We ran GLLB-SC on monoclinic Al2GaInO6 (space group Cm) (+1% biaxial strain in the (001) plane) (remark: doubtful) and found that its hole eff. mass (directional harmonic avg.) is 1.301 mₑ. We ran r2SCAN meta-GGA on triclinic HgMgAg2As2S6 (space group P1) and found that its hole eff. mass (directional harmonic avg.) is 1.135 mₑ.